We ran HSE06 on a neutral oxygen vacancy (site 3 of 8) in ordered Mg0.375Zn0.625O (space group R3m, #160) (48-site supercell) and found that its calculated widest gap near the Fermi level is 0.969 eV and its calculated gap between filled and empty levels is 0.895 eV. We ran HSE06 on a (101)-oriented surface of Sr2Sb2Te (space group I4/mmm, #139) (slab thickness = 8.3 Å) and found that its calculated band gap is 0.6 eV. We ran PBEsol0 on ordered Zn0.5Cd0.5GeN2 (space group Pc, #7) and found that its calculated band gap is 3.4 eV. We ran MS1 on NbV3O10 (space group Pm) (remark: doubtful) and found that its mean electron mass is 1.96 electron masses.